Computed values

With r²SCAN, we obtain for Co3Si5 [C2/m, No. 12] a density of 5.57 g/cm³, an energy above competing phases of 138 meV/atom, a cohesive energy of 4.97 eV/atom and a states at Fermi level of 0.26 per eV per atom. Calculations on Zn2Nb2Te5 [P-3m1, No. 164] with r²SCAN+rVV10 yield a density of 7.31 g/cm³, an energy above competing phases of 198 meV/atom, a cohesive energy of 3.62 eV/atom and a states at Fermi level of 0.16 per eV per atom. With r²SCAN+U, we obtain for Mn4(SeO3)3(TeO3) [Pm] a shear modulus of 42 GPa and a Young's modulus of 108 GPa. Calculations on the (10-1) surface of NaTlBr4 [P21/c] with r²SCAN+rVV10 yield a surface energy of 0.19 J/m². Calculations on LaRuF7 [P2_12_12_1, No. 19] with r²SCAN+rVV10 yield a density of 5.67 g/cm³, an energy above competing phases of 39 meV/atom and a cohesive energy of 4.97 eV/atom. Calculations on the (310) facet of MoMn [Pm-3m, No. 221] with r²SCAN yield a work function of 3.90 eV. As measured, FeVO4 (phase not stated) has a density of 3.65 g/cm³ (crystalline phase). Calculations on iron vanadate [Cc, No. 9] with r²SCAN+U yield a density of 4.52 g/cm³ and an energy above competing phases of 57 meV/atom. With r²SCAN, we obtain for the (20-21) surface of Zr3Co3GaGe2 [P-62m] a surface energy of 1.94 J/m². Calculations on NdPd3H4 [P-42_1m, No. 113] with r²SCAN+rVV10 yield an energy of formation of -0.45 eV per atom. With diffusion Monte Carlo on cohesion (with LDA's fixed nodes, against r²SCAN), we obtain for RbSbO3 [R-3, No. 148] a correction by diffusion Monte Carlo to the cohesive energy of 0.12 eV per atom. Calculations on the (10-10) facet of FeNi6B3 [P6_3mc, No. 186] with PBEsol yield a surface energy of 2.50 J/m². Calculations on CaMgGe2 [Cmcm, No. 63] with r²SCAN yield a density of 3.86 g/cm³, an energy above competing phases of 70 meV/atom, a cohesive energy of 3.35 eV/atom and a states at Fermi level of 0.28 per eV per atom. Calculations on CsFeSiO4 [C2] with r²SCAN yield an energy of formation of -2.33 eV per atom. Calculations on the (010) surface of Li5MgMn2N3S [Pc] with r²SCAN (remark: may be polar) yield a surface energy of 0.99 J/m². With r²SCAN, we obtain for rhenium mononitride [P6_3/mmc, No. 194] a shear modulus of 251 GPa and a Young's modulus of 629 GPa. With r²SCAN, we obtain for rock salt barium selenide a net moment of 0.00 μB per atom.